Computed values

LDA predicts that MgCd₂S₃ in P6₃mc (-1% biaxial strain in the (10-10) plane) has a calculated band gap of 1.3 eV. rev-vdW-DF2 predicts that a sheet of CdSiS3 has a lattice constant a of 3.490 Å, a mean distance to the nearest neighbour of 2.431 Å and a height between the outermost atoms of 6.271 Å.